Compound  Space group  Method  Result
CaF₆KPu  P3̄1c  r2SCAN+U  net magnetization 0.34 T
Cu₂O₂₄P₆Ti₃W  P1  r2SCAN+U  net magnetization 0.050 T
CaO₆RuZr  P3̄1c  r2SCAN  net magnetization 0.20 T; electron spin polarisation at εF 100 %
Rb2PuS3  C2/m  r2SCAN+rVV10  net magnetization 0.26 T
IrNi₃  P6₃/mmc  r2SCAN  net magnetization 0.88 T; electron spin polarisation at εF -76 %
CoCr₄MnS₈  F4̄3m  r2SCAN  net magnetization 0.65 T
Li4Mn3Sn(PO4)4  Pm  r2SCAN+U  net magnetization 0.18 T
CuMn₂Rh  Pmm2  r2SCAN  net magnetization 0.004 T; electron spin polarisation at εF 7 %
IrO₆Ra₂Y  Fm3̄m  r2SCAN  net magnetization 0.16 T; electron spin polarisation at εF -100 %
Br₈CeNa₂Pu  P2/m  r2SCAN+U  net magnetization 0.17 T
Sc₅Zr  P6̄2m  r2SCAN  net magnetization 0.030 T; electron spin polarisation at εF -14 %
K3Ce3CrS8  R-3m  r2SCAN+rVV10  net magnetization 0.14 T; electron spin polarisation at εF 100 %
ordered spinel Ge₃Li₂NiO₈  -  r2SCAN+U  net magnetization 0.17 T
CsF₈Rb₂U  I4̄m2  r2SCAN+U  net magnetization 0.048 T
Cu₂O₆RhSe  C2/c  r2SCAN+U  net magnetization 0.10 T; electron spin polarisation at εF -100 %
Au₂CaEuGe₂  Imm2  r2SCAN  net magnetization 0.64 T; electron spin polarisation at εF 54 %
AlNbNi  Amm2  r2SCAN  net magnetization 0.18 T; electron spin polarisation at εF 0.0 %
Os2O3F7  P21/c  r2SCAN+rVV10  net magnetization 0.11 T
CrCo2Rh9  P4/mmm  r2SCAN  net magnetization 0.37 T; electron spin polarisation at εF -33 %
F₆PuRb₃  P2₁/c  r2SCAN+U  net magnetization 0.27 T
La8ZnBi5  I-4  r2SCAN+rVV10  net magnetization 0.040 T; electron spin polarisation at εF 17 %
RuV₅  Cmmm  r2SCAN  net magnetization 0.044 T; electron spin polarisation at εF -18 %
FeMo₅V₆  Immm  r2SCAN  net magnetization 0.034 T; electron spin polarisation at εF 12 %
ScZrMnNi3  R3m  r2SCAN  net magnetization 0.42 T; electron spin polarisation at εF -2 %